Computed values

r²SCAN+rVV10 predicts that the P21/c monoclinic phase of Hf0.5Zr0.5O2 with C dopants occupying 6.25% of cation sites (fully relaxed Hf15Zr15C2O64 supercell, one special quasi-random structure) has a mean Bader charge of C of 2.39 e, a mean Bader charge of Hf of 2.72 e, a mean Bader charge of Zr of 2.68 e and a mean Bader charge of O of -1.34 e.
r²SCAN + Boltzmann transport with a constant mean free path predicts that As1 Ga1 Pd5 [P4/mmm] (structure optimized with r2SCAN) (remark: this method missed its lab check; the bands' parts of the mean Hall coefficient nearly cancel, so unequal scattering could change even its sign) has an ordinary weak-field Hall coefficient at 295 K (negative if electron-like) (field along a) of 2.25 ×10⁻¹⁰ m³/C, an ordinary weak-field Hall coefficient at 295 K (negative if electron-like) (field along c) of 0.821 ×10⁻¹⁰ m³/C and an ordinary weak-field Hall coefficient at 295 K (negative if electron-like) (averaged over directions) of 1.77 ×10⁻¹⁰ m³/C.
DFT-r2SCAN predicts that the Sc_{Ga}–V_{Ga} center in gallium nitride (GaN) (total magnetic moment 1 μB for q = -2 and 0 μB for q = -3) (remark: this method missed its lab check) has a transition level above valence band (-2/-3) of 1.68 eV and a transition level below conduction band (-2/-3) of 0.69 eV.
rev-vdW-DF2//r²SCAN+rVV10 gives the etch step (*Si)(*SiH)2SiCl + HCl(g) → (*SiH)2SiCl2 + *SiH (HCl breaking the Si-Si back bond) on Si(110) with a monolayer of H (one on each outermost Si atom) (A_cell = 1.25 nm²) (remark: r2SCAN+rVV10 missed its lab check on barriers) an activation barrier (from the adsorbed state) of 2.11 eV, a transition-state energy (relative to the separated reactants) of 1.93 eV and a reverse barrier of 2.37 eV.
B2GP-PLYP-D3(BJ)//ωB97X-D3(BJ) gives the electron-induced ion-pair dissociation of gaseous SiF2(NiPr2) into the SiF2⁻ anion and a rearranged NiPr2⁺ cation (remark: not checked against measurements) a thermochemical threshold energy at 0 K of 6.84 eV.
DFT-PBEsol predicts that the band of the bend of OH bonded to two Al (the 4th highest in wavenumber of 4 such; 4 modes per cell) at the reacting site before the step O-H* + O-MoF5* → (O)2MoF4* + HF (earlier: MoF6 binds at O-H and loses F as HF) on hydroxylated α-Al2O3(0001) with a bridging OH density of 15.3 nm⁻² (1.4 nm² per periodic cell) (remark: not checked against measurements; less sure, as it couples to atoms that were held) has an infrared intensity (per cell, field normal to the surface) of 22 km/mol.
LAK on r²SCAN geometries predicts that a Ga atom (with a share of the trapped electrons; neighbours O at 1.82, 1.87 and 1.99 Å; nearest metal Zn at 2.62 Å; 1.5 Å from the defect) at an O vacancy holding one H (charge -1; as H on metal; the missing O was bonded to 1 Ga and 3 Zn; nearest metals Ga at 1.5 Å, Zn at 1.7 Å, Zn at 1.8 Å, Zn at 2.0 Å and Ga at 3.3 Å) in Ga-Zn-O in the amorphous phase (Ga:Zn at. ratio 1:1) (remark: such values missed their lab check; a learned potential made the glass; metals trap two of the electrons, and in HSE06 such forms are almost never as stable as charge +1) has a quadrupole coupling C_Q of ⁷¹Ga of 26.3 MHz and a field-gradient asymmetry η of 0.34.
B3LYP-D4/C-PCM gives the second transition state in the aqueous cleavage of the Si-N bond of Si(NH2)3-N(SiH3)2 (a cluster model of silicon nitride) by water (helped by ethylenediamine) (3 further explicit waters, etchant at 1 mol/L, associative path; at this point: H transfer) a Si-N distance (bond to the leaving group) of 1.791 Å and a magnitude of the imaginary frequency of 1064 cm-1.